Computed values

With r2SCAN+rVV10, we obtain for Cl-passivated Ge(100)-(2×1), one Cl per dimer atom, with 3.1 O per nm² adsorbed (1.28 nm² cell) (remark: a rebuilt layer, which a real surface needn't reach) a number of back bonds broken in the simulation cell of 4.